DFT results

Within PBEsol, monoclinic Li2MnTeO6 (100) (space group C2, #5) (d_slab = 4.7 Å) is found to have a highest spin moment of any atom of 2.212 Bohr magnetons. Within rVV10, a sheet of CdI2-type VBr2 (4 ML) (remark: not the ground state) is found to have a highest spin moment of any atom of 2.687 Bohr magnetons.